Simulation summary

| formula | case | theory | remark | initial-state Ga 1s binding-energy shift (relative to its element's mean in the defect-free film) [eV] | initial-state Ga 1s binding-energy shift (relative to the same atom without the defect) [eV] |
|---|---|---|---|---|---|
| underdense amorphous InGaZnO4 of density 4.75 g/cm³ | Ga atom (bonded to 4 O; 2.92 Å from the defect) at interstitial H (charge +1; as a hydroxyl; nearest metals In at 2.8 Å, In at 2.8 Å, Ga at 2.8 Å, In at 2.9 Å and Ga at 2.9 Å) | r2SCAN meta-GGA | not checked against measurements; a learned potential made the glass; without the cell's charged background, about 0.2 eV higher per unit of positive charge; with the core hole its sign may differ | 0.33 | 0.20 |